Calculated properties

We ran r²SCAN + Boltzmann transport with a constant mean free path on hexagonal Laves phase CaMg<sub>2</sub> (r2SCAN-relaxed structure) (remark: this method missed its lab check; the bands' parts of the mean Hall coefficient nearly cancel, so unequal scattering could change even its sign) and found that its Hall carrier concentration n<sub>H</sub> at 295 K (from the magnitude of the mean R<sub>H</sub>) is 2.01 ×10²² cm⁻³ and its Hall-effect mobility at 295 K per nm of carrier mean free path is 1.84 cm2/V·s. We ran LAK + Boltzmann transport with a constant mean free path on Nb<sub>2</sub>CS MAX phase (space group P6<sub>3</sub>/mmc, #194) (r2SCAN-relaxed structure) (remark: the same calculation in r2SCAN missed its lab check; so anisotropic that a polycrystal's value can lie far from the mean) and found that its Hall carrier concentration n<sub>H</sub> at 295 K (from the magnitude of the mean R<sub>H</sub>) is 14.2 ×10²² cm⁻³ and its Hall-effect mobility at 295 K per nm of carrier mean free path is 0.364 cm2/V·s. When hexagonal ZrIr<sub>3</sub>B<sub>4</sub> (space group P6<sub>3</sub>/m, #176) (r2SCAN-relaxed structure) is calculated with PBEsol + Boltzmann transport with a constant mean free path (remark: the same calculation in r2SCAN missed its lab check; so anisotropic that a polycrystal's value can lie far from the mean), the Hall carrier concentration n<sub>H</sub> at 295 K (from the magnitude of the mean R<sub>H</sub>) is 5.15 ×10²² cm⁻³ and the Hall-effect mobility at 295 K per nm of carrier mean free path is 0.634 cm2/V·s. When tetragonal Pd<sub>8</sub>In<sub>2</sub>Se (space group P4/mmm, #123) (r2SCAN-relaxed structure) is calculated with HSE06 + Boltzmann transport with a constant mean free path (remark: the same calculation in r2SCAN missed its lab check), the Hall carrier concentration n<sub>H</sub> at 295 K (from the magnitude of the mean R<sub>H</sub>) is 1.42 ×10²² cm⁻³ and the Hall-effect mobility at 295 K per nm of carrier mean free path is 1.67 cm2/V·s. We ran r²SCAN + Boltzmann transport with a constant mean free path on cubic Hg<sub>3</sub>Tl (space group Pm-3m, #221) (r2SCAN-relaxed structure) (remark: this method missed its lab check) and found that its Hall carrier concentration n<sub>H</sub> at 295 K (from the magnitude of the mean R<sub>H</sub>) is 1.01 ×10²² cm⁻³ and its Hall-effect mobility at 295 K per nm of carrier mean free path is 4.32 cm2/V·s. We ran r²SCAN + SOC + Boltzmann transport with a constant mean free path on monoclinic Sc<sub>3</sub>RhC<sub>4</sub> (space group C2/m, #12) (r2SCAN-relaxed structure, c < a < b) (remark: the same calculation in r2SCAN missed its lab check; so anisotropic that a polycrystal's value can lie far from the mean) and found that its Hall carrier concentration n<sub>H</sub> at 295 K (from the magnitude of the mean R<sub>H</sub>) is 0.481 ×10²² cm⁻³ and its Hall-effect mobility at 295 K per nm of carrier mean free path is 3.14 cm2/V·s. When L12 PdCu3 (space group Pm-3m) (r2SCAN structure) is calculated with HSE06 + Boltzmann transport with a constant mean free path (remark: the same calculation in r2SCAN missed its lab check), the Hall carrier concentration n<sub>H</sub> at 295 K (from the magnitude of the mean R<sub>H</sub>) is 28.7 ×10²² cm⁻³ and the Hall-effect mobility at 295 K per nm of carrier mean free path is 0.248 cm2/V·s. We ran HSE06 + Boltzmann transport with a constant mean free path on orthorhombic LuNiSn (space group Pnma, #62) (DFT-r2SCAN optimised structure, b<sub>0</sub> < a<sub>0</sub> < c<sub>0</sub>) (remark: the same calculation in r2SCAN missed its lab check) and found that its Hall carrier concentration n<sub>H</sub> at 295 K (from the magnitude of the mean R<sub>H</sub>) is 3.19 ×10²² cm⁻³ and its Hall-effect mobility at 295 K per nm of carrier mean free path is 1.14 cm2/V·s.